Computed values

GW (G0W0@PBE) run on InScN2 (P3m1), in the InAlN2 lattice finished: calculated lowest direct bandgap = 2.743 eV